First-principles data

| compound | space group | theory | remark | result |
|---|---|---|---|---|
| Sr$_2$FeF$_7$ | #14 | r2SCAN+U | - | theoretical min. direct gap 4.09 eV |
| Rb$_4$I$_2$BrCl | #10 | DFT-HSE06 | - | theoretical min. direct gap 4.85 eV; theoretical E$_{gap}$ with SO coupling 4.53 eV; theoretical SOC-corrected minimum direct gap 4.53 eV |
| elpasolite BiKRb₂F₆ | - | DFT-HSE06 | - | theoretical min. direct gap 6.21 eV; theoretical E$_{gap}$ with SO coupling 5.42 eV; theoretical SOC-corrected minimum direct gap 5.42 eV |
| Li$_4$Ba$_3$As$_4$ | #71 | DFT-HSE06 | - | theoretical min. direct gap 0.67 eV; theoretical E$_{gap}$ with SO coupling 0.53 eV; theoretical SOC-corrected minimum direct gap 0.63 eV |
| CuVO3 | Cm | DFT-HSE06 | - | theoretical min. direct gap 2.15 eV; theoretical E$_{gap}$ with SO coupling 1.89 eV |
| CaCuO$_2$ | #63 | DFT-HSE06 | - | theoretical min. direct gap 3.65 eV |
| NaCa2AtO6 | P21/c | DFT-HSE06 | - | theoretical min. direct gap 3.24 eV; theoretical E$_{gap}$ with SO coupling 3.19 eV; theoretical SOC-corrected minimum direct gap 3.29 eV |
| NaHgAuSe$_2$ | #49 | DFT-HSE06 | - | theoretical min. direct gap 2.29 eV; theoretical E$_{gap}$ with SO coupling 1.97 eV; theoretical SOC-corrected minimum direct gap 2.26 eV |
| BaBi$_2$SnS$_6$ | #146 | r2SCAN+rVV10 | - | theoretical min. direct gap 1.53 eV; theoretical E$_{gap}$ with SO coupling 0.80 eV |
| LiAt | #186 | DFT-HSE06 | - | theoretical min. direct gap 4.11 eV; theoretical E$_{gap}$ with SO coupling 3.12 eV; theoretical SOC-corrected minimum direct gap 3.12 eV |
| MgMo$_2$O$_7$ | #14 | GW (G0W0 from r2SCAN) | - | theoretical min. direct gap 6.38 eV; Z factor at the valence band edge 0.75; CBM quasiparticle weight Z 0.80; theoretical E$_{gap}$ with SO coupling 6.38 eV; theoretical SOC-corrected minimum direct gap 6.38 eV |
| Cr$_2$MoSiO$_6$ | #1 | r2SCAN+U | - | theoretical min. direct gap 1.05 eV |
| CuMgPt$_2$O$_6$ | #65 | DFT-HSE06 | - | theoretical min. direct gap 2.48 eV; theoretical E$_{gap}$ with SO coupling 2.33 eV |
| C$_5$H$_{11}$NO | #14 | DFT-HSE06 | - | theoretical min. direct gap 6.85 eV; theoretical E$_{gap}$ with SO coupling 6.82 eV |
| Sr$_5$PoSe$_4$ | #87 | r2SCAN+rVV10 | - | theoretical min. direct gap 2.61 eV; theoretical E$_{gap}$ with SO coupling 1.98 eV |
| trigonal Cd₂Os(CN)₆ | P3̄1m, trigonal | DFT-HSE06 | - | theoretical min. direct gap 3.73 eV; theoretical E$_{gap}$ with SO coupling 3.48 eV; theoretical SOC-corrected minimum direct gap 3.48 eV |
| RbB5O6(OH)4·2H2O | Aea2 | DFT-HSE06 | - | theoretical min. direct gap 7.50 eV; theoretical E$_{gap}$ with SO coupling 7.50 eV |
| SrIn$_2$S$_4$ | #66 | DFT-HSE06 | - | theoretical min. direct gap 3.31 eV; theoretical E$_{gap}$ with SO coupling 3.26 eV |
| C$_{11}$H$_{11}$Br$_2$N$_2$Sb | #11 | r2SCAN+rVV10 | - | theoretical min. direct gap 2.17 eV; theoretical E$_{gap}$ with SO coupling 2.10 eV |
| NaCrHf$_2$F$_{11}$ | #2 | DFT-HSE06 | - | theoretical min. direct gap 4.28 eV; theoretical E$_{gap}$ with SO coupling 4.28 eV |
| BaAgNbSe4 | P21/m | DFT-HSE06 | - | theoretical min. direct gap 2.18 eV; theoretical E$_{gap}$ with SO coupling 2.09 eV |
| C$_{10}$H$_{13}$O$_{11}$Pr | #2 | r2SCAN+rVV10 | 4f levels left out | theoretical min. direct gap 3.49 eV |
| Gd4Ga2O9 | P21/c | DFT-r2SCAN | - | theoretical min. direct gap 4.13 eV |
| Ag3VO4 | Pmn21 | DFT-HSE06 | - | theoretical min. direct gap 2.14 eV; theoretical E$_{gap}$ with SO coupling 2.07 eV |